Simulation summary

F diffusion along the Σ = 5 symmetrical [001] tilt boundary on the (210) plane in body-centred cubic Mo | DFT (PBEsol) (remark: the same calculation in r2SCAN missed its lab check) | E_segr vs the solute in its ground-state site in bulk Mo (<0 = bound): -2.52 eV